With DFT (r2SCAN), we obtain for Bi16FeSn15O56 in P-1, triclinic (remark: the magnetic order is undecided) a net magnetization of 0.0 μB/atom.
With DFT (r2SCAN), we obtain for the (10-14) surface of MgHfO3 in R-3 a surface energy of 1.2 J/m^2.
With DFT (r2SCAN), we obtain for Pd6Au5As in P4mm, tetragonal a bulk modulus B0 of 162 GPa.
Calculations on MgSnBi2 in I-42d, tetragonal with r2SCAN+rVV10 yield a net magnetization of 0.0 μB/atom.